Compound  Space group  Case  Theory  Remark  Result
tetragonal molybdenum disilicide  #139  migration of the Pt interstitial  r²SCAN  -  platinum Bader net charge in the minimum-energy state -2.98 e; magnetic moment of the platinum atom in the minimum-energy configuration 0.0 μ_B; ground-state relaxation volume 28.2 Å³; shortest Pt-Si distance in the lowest-energy state 2.19 Å; shortest Pt-Mo distance in the lowest-energy state 2.67 Å
wurtzite GaN  P63mc  Zn on Ga's site next to a vacancy of Ga, in the lowest form on its migration path  HSE  the pair may not be bound; a rival form or path lies close; not checked against measurements  minimum principal component of the elastic dipole tensor, charge state -4, Fermi level at the valence band maximum (positive for expansion) 8.4 eV; intermediate principal value of the force dipole tensor (elastic dipole, positive for dilation of the crystal) in the -4 charge state, E<sub>F</sub> at the valence band top 8.4 eV; elastic dipole tensor, max. principal value (q = -4, E<sub>F</sub> at VBM, > 0 for expansion) 15.6 eV
second intermediate in the aqueous cleavage of the Si-O bond of SiF-O at a corner of the cage Si4O6, whose other corners bear H (a cluster model of SiO2) by H3PO4  -  3 further explicit waters, etchant at 1 mol/L, associative path; at this point: adduct  B3LYP-D4/C-PCM  -  Si–O distance to the leaving group 1.762 Å
amorphous phase of InGaZnO<sub>4</sub> (270 K/ps quench)  -  O atom (bonded to 2 In, 1 Ga and 1 Zn; to 2 In and 1 Ga without the defect; 3.73 Å from the defect) at an O vacancy holding one H (charge +1; as H on metal; the missing O was bonded to 1 In and 2 Zn; nearest metals Zn at 1.8 Å, In at 2.2 Å, Zn at 2.3 Å, In at 2.8 Å and Ga at 3.1 Å)  HSE06 on r2SCAN geometries  such values missed their lab check; a learned potential made the glass; includes a lasting rearrangement of the glass  oxygen-17 quadrupolar coupling C_Q 5.41 MHz
free-standing (010) slab of polar orthorhombic (Pca21) HfO<sub>2</sub> with 6 cation layers  -  c-axis polarization, 2 HF added to each side of the slab, in-plane cell area 26 Å²  r2SCAN+rVV10  not checked against measurements  surface energy per unit area (mean of both faces, relative to the crystal and free HF at 0 K) -0.81 J m-2; relative energy ΔE taking the bulk m-phase (P21/c) and isolated HF at 0 K as zero -177.7 meV per cation; energy of the parent bulk crystal relative to the bulk monoclinic (P21/c) phase 44.8 meV per cation; average adsorption energy E<sub>ads</sub> per HF molecule, referenced to the clean slab (negative if favourable) -2.581 eV
entrance-channel complex of the gas-phase TiF<sub>4</sub> + CH<sub>3</sub> → TiF<sub>3</sub> + CH<sub>3</sub>F abstraction  -  spin doublet  PBE0-D3(BJ)//ωB97X-D3(BJ)  not checked against measurements  relative enthalpy at 298 K (vs. separated reactants) -8.1 kJ mol⁻¹
MoOCl<sub>4</sub> on a (2×1)-O overlayer at threefold hollows on W(110), θ_O = 1/2 ML  -  coverage 0.88 per nm², reacted: split into MoOCl3 (on O and W) and Cl (on W), 1 Mo-Cl bond opened  rev-vdW-DF2  not checked against measurements; other products may be lower  reactive adsorption energy from the gas (negative if exothermic) -3.23 eV
cubic Au<sub>2</sub>ScAl  #225  DFT-r2SCAN optimised crystal structure  r²SCAN  -  ⟨v<sub>F</sub>⟩ 8.27 ×10⁵ m/s
amorphous In-Zn-O with In:Zn = 1:2  -  In atom (bonded to 5 O and 1 H; to 6 O without the defect; 2.05 Å from the defect) at an O vacancy holding one H (charge +1; as H on metal; the missing O was bonded to 3 In and 1 Zn; nearest metals Zn at 2.1 Å, In at 2.1 Å, In at 2.6 Å, In at 3.1 Å and In at 3.2 Å)  r²SCAN  not checked against measurements; a learned potential made the glass; without the cell's charged background, about 0.2 eV higher per unit of positive charge; with the core hole its sign may differ  initial-state chemical shift of the In 1s binding energy from its mean in the defect-free film 0.06 eV; In 1s binding energy shift in the initial-state approximation, relative to the same atom without the defect 0.36 eV
gas-phase dissociative ionization e⁻ + ZnEt2(OMe2) → ZnEt2 + Me2O⁺ + 2 e⁻  -  -  ωB97M-V//ωB97X-D3(BJ)  not checked against measurements  thermochemical onset at 0 K 10.03 eV
Mo(110) with Sn in a quarter of its top layer  -  -  RPBE  the added element's arrangement is assumed  work function Φ 4.26 eV
the reaction CH3OH* → CH2OH* + H* on Ru(10-15) precovered with 1.8 PhEt per nm²  -  1.69 nm² cell, PhEt: ethylbenzene  rev-vdW-DF2  this method missed its lab check on clean surfaces' barriers; any barrier to entering the layer is left out  transition-state level on the energy profile, with the gas-phase reactant as zero -0.16 eV